Formula  Case  Functional  Remark  log10(R_Mo(110)/R_SiO2) for uptake at 250 °C
bare Mo(110) surface relative to amorphous SiO2 with 4.1 OH nm⁻²  initial uptake of MoOCl4 after the inhibitor butylphosphonic acid (100 Pa; a layer with a one-molecule gap in each cell wherever it stays), precursor at 10 Pa  transition-state theory on r2SCAN+rVV10 (no better than guessing on published processes)  this method missed its lab check on sticking probabilities; first steps on ideal surfaces, not a film's selectivity; one patch of a glass that a learned potential made; the slab has a lower form; this approach missed its lab check on selectivity; uptake on SiO2 is rough  8.3